WC predicts that CaMg2As2 (P-3m1) (+1.6% equibiaxial strain in (0001), other strain components zero) has a calculated energy gap of 1.09 eV.

PBE+D3(BJ) gives TaSe2 (P63/mmc) a lowest zone-center optical phonon frequency (negative if imaginary) of 18.58 cm⁻¹.

SevenNet-0+D3(BJ) (machine-learned potential) predicts that Sb2STe2 (Cm) has a formation energy of -0.15 eV/atom.

HSE predicts that a sheet of Sb2Te3 (+0.5% biaxial strain in its plane) has a calculated energy gap of 0.96 eV.

GGA-PBE gives FeCo7 (Cmm2) (uniaxial [010] strain of -2%) a maximum distance from Co to its first-shell neighbors of 2.513 angstrom and an average Poisson strain of 0.470 %.

EAM (force field) gives FeCoCu (P3m1) (remark: without LO-TO splitting) a top zone-centre optical mode of 262 cm⁻¹.

GLLB-SC predicts that CdZnS2 (P3m1) has a calculated minimum direct energy gap of 2.551 eV.

DFT-LDA predicts that MnZnSb2O7 (C2) (uniaxial [010] strain of +1.6%) has a largest local spin magnetic moment μ_spin of 4.657 μB, an E_strain of 0.335 meV atom⁻¹ and a uniaxial normal stress (compression negative) of 0.527 GPa.